LuMoN2 (R-3m, rhombohedral) by PET-OMAD-S (machine-learned potential) -> elastic constant C44 191.6 GPa, Poisson's ratio (Hill average) 0.231, longitudinal speed of sound in a polycrystal 6.226 km/s, transverse speed of sound in a polycrystal 3.681 km/s, elastic Debye temperature 547.4 K
C2Cu3Fe3 (R32, rhombohedral) by PET-OMat-S (machine-learned potential) -> elastic constant C44 64.30 GPa, Poisson's ratio (Hill average) 0.345, longitudinal speed of sound in a polycrystal 5.662 km/s, transverse speed of sound in a polycrystal 2.751 km/s, elastic Debye temperature 422.1 K
C15 Pt2Pu by LDA -> elastic constant C44 103.8 GPa, largest spin moment on one atom 4.885 μB, Poisson's ratio (Hill average) 0.304, longitudinal speed of sound in a polycrystal 4.069 km/s, transverse speed of sound in a polycrystal 2.160 km/s, elastic Debye temperature 274.9 K
Ag2AlBaTe4 (I-42m, tetragonal) by PET-MAD-S 1.6 (machine-learned potential) -> elastic constant C44 10.41 GPa, Poisson's ratio (Hill average) 0.329, longitudinal speed of sound in a polycrystal 3.057 km/s, transverse speed of sound in a polycrystal 1.544 km/s, elastic Debye temperature 162.6 K
Cr4Mo2V3 (P-3m1, trigonal) by PET-OMat-S (machine-learned potential) -> elastic constant C44 99.54 GPa, Poisson's ratio (Hill average) 0.344, longitudinal speed of sound in a polycrystal 6.481 km/s, transverse speed of sound in a polycrystal 3.158 km/s, elastic Debye temperature 448.5 K
BiCl6CsMn (P312, trigonal) by PET-OMat-S (machine-learned potential) -> elastic constant C44 5.20 GPa, Poisson's ratio (Hill average) 0.319, longitudinal speed of sound in a polycrystal 2.647 km/s, transverse speed of sound in a polycrystal 1.365 km/s, elastic Debye temperature 137.8 K
AgAu (I41/amd, tetragonal), started as Fddd by PET-OMat-S (machine-learned potential) -> elastic constant C44 33.82 GPa, energy relative to the I41/amd structure 0.000 meV/atom, Poisson's ratio (Hill average) 0.401, longitudinal speed of sound in a polycrystal 3.172 km/s, transverse speed of sound in a polycrystal 1.288 km/s, elastic Debye temperature 166.1 K
AgIr5 (P4/mmm, tetragonal) by MACE-MPA-0 (machine-learned potential) -> elastic constant C44 85.56 GPa, Poisson's ratio (Hill average) 0.312, longitudinal speed of sound in a polycrystal 4.632 km/s, transverse speed of sound in a polycrystal 2.421 km/s, elastic Debye temperature 327.5 K
Co2Lu4NiZn (R-3m, rhombohedral) by SevenNet-l3i5 (machine-learned potential) -> elastic constant C44 35.73 GPa, Poisson's ratio (Hill average) 0.369, longitudinal speed of sound in a polycrystal 3.547 km/s, transverse speed of sound in a polycrystal 1.614 km/s, elastic Debye temperature 205.3 K
C5N4 (R3c) by PET-MAD-S 1.6+D3(BJ) (machine-learned potential) -> elastic constant C44 7.33 GPa, Poisson's ratio (Hill average) 0.074
Al4AsGa2P5 (P3m1, trigonal) by PET-OMAD-S (machine-learned potential) -> elastic constant C44 37.53 GPa, Poisson's ratio (Hill average) 0.271, Vickers hardness (empirical estimate) 6.437 GPa, longitudinal speed of sound in a polycrystal 6.524 km/s, transverse speed of sound in a polycrystal 3.659 km/s, elastic Debye temperature 441.3 K
HfMgO3 (R-3, rhombohedral) by MACE-MPA-0 (machine-learned potential) -> elastic constant C44 65.54 GPa, Poisson's ratio (Hill average) 0.281, longitudinal speed of sound in a polycrystal 5.850 km/s, transverse speed of sound in a polycrystal 3.230 km/s, elastic Debye temperature 470.5 K
Hf4N2O5 (I4cm, tetragonal) by MACE-MPA-0 (machine-learned potential) -> elastic constant C44 84.72 GPa, Poisson's ratio (Hill average) 0.283, longitudinal speed of sound in a polycrystal 5.851 km/s, transverse speed of sound in a polycrystal 3.220 km/s, elastic Debye temperature 469.8 K
CdTe7Zn6 (R3m, rhombohedral) by MACE-MPA-0 (machine-learned potential) -> elastic constant C44 15.81 GPa, Poisson's ratio (Hill average) 0.314, longitudinal speed of sound in a polycrystal 3.566 km/s, transverse speed of sound in a polycrystal 1.856 km/s, elastic Debye temperature 197.2 K
AgBaZn2 (R-3m, rhombohedral) by PET-OMat-S (machine-learned potential) -> elastic constant C44 6.67 GPa, Poisson's ratio (Hill average) 0.357, longitudinal speed of sound in a polycrystal 2.962 km/s, transverse speed of sound in a polycrystal 1.398 km/s, elastic Debye temperature 157.6 K
Ni3Ru7 (P-6m2, hexagonal) by PET-OMat-S (machine-learned potential) -> elastic constant C44 106.7 GPa, Poisson's ratio (Hill average) 0.289, longitudinal speed of sound in a polycrystal 6.156 km/s, transverse speed of sound in a polycrystal 3.353 km/s, elastic Debye temperature 473.1 K